DFT results

PBEsol run on α-cristobalite SiO2(101) with 4.9 single silanols per nm², band of the Si-O stretch of OH bonded to Si (mixed with the motion of the slab's own bonds; 4 modes per cell) at the reacting site after the step B-O-H* + HfCl4 → B-O-HfCl3* + HCl (earlier: BCl3 binds at O-H and loses Cl as HCl, then H2O replaces the grafted group's Cl with OH, releasing HCl (twice)), 1.6 nm² cell (remark: not checked against measurements; the product may have lower forms; rough, from few k-points) finished: IR band intensity per simulation cell (sum over both field directions parallel to the surface) = 330 km/mol
r2SCAN+rVV10 run on clean (2 × 1) Si(001) surface, band of the scissor of SiH2 bonded to Si (mixed with the scissor of SiH2 bonded to Ge and Si; one mode per cell) at the reacting site after the step Si2H6(g) → Si2H5* + H* (at the two atoms of one dimer (bare Si and bare Ge)), computational cell 2.4 nm² in area (remark: not checked against measurements; the product may have lower forms) finished: infrared band strength per cell for out-of-plane polarisation = 0.2 km/mol